At the r2SCAN meta-GGA level, Fr1 H1 in P6<sub>3</sub>/mmc, #194 shows a shear modulus μ of 3 GPa and an E of 7 GPa.
At the r2SCAN+rVV10 level, Be1 Se2 Zn1 in R3m, #160 shows a shear modulus μ of 39 GPa and an E of 100 GPa.
At the r2SCAN meta-GGA level, F1 N2 Ti2 in I4/mmm, #139 shows a shear modulus μ of 122 GPa and an E of 310 GPa.
At the r2SCAN meta-GGA level, Zn4Sn3O10 in P-421m shows a shear modulus μ of 68 GPa and an E of 178 GPa.
At the DFT (PBEsol) level, LuPd2Cu2 in Cmmm shows a shear modulus μ of 60 GPa and an E of 158 GPa.
According to r2SCAN meta-GGA, La2Sc3O7 in C2/m has a shear modulus μ of 90 GPa and an E of 228 GPa.
At the r2SCAN+U level, Ni3 O9 Pd1 Pt2 in P3c1, #158 shows a shear modulus μ of 96 GPa and an E of 251 GPa.
At the r2SCAN+rVV10 level, Al9 F2 N1 O14 in P-1, #2 shows a shear modulus μ of 51 GPa and an E of 126 GPa.
At the r2SCAN meta-GGA level, HfZr2TiN4 in P4/mmm shows a shear modulus μ of 165 GPa and an E of 409 GPa.
According to r2SCAN meta-GGA, Al1 Ga2 P3 in P6<sub>3</sub>mc, #186 has a shear modulus μ of 55 GPa and an E of 137 GPa.
At the r2SCAN meta-GGA level, Ir1 Mg2 O6 Ru1 in R3, #146 shows a shear modulus μ of 92 GPa and an E of 242 GPa.
According to r2SCAN meta-GGA, Cs1 N2 V1 in Cmce, #64 has a shear modulus μ of 14 GPa and an E of 36 GPa.